DFT results

HfO2(-111) (monoclinic, fluorinated, F coverage 18.3 nm⁻²), surface Hf atom (bonded to 3 O and 4 F, and to N of the adsorbate; 2.0 Å below the adsorbate-free surface's top heavy atom) beside intact adsorbed HNMe2, areal coverage of 0.76 per square nanometer by PBEsol ΔSCF on r2SCAN+rVV10 geometries (remark: its lab check passed, but had no case like this; the surface is metastable, as it has a lower form; its calibration, in a metal, may not carry over; a bond of the surface opens; less sure for a transition metal in a compound) => EB(Hf 4f7/2) (adsorbate-free surface E_vac = 0, calibrated to one experimental line) 24.23 eV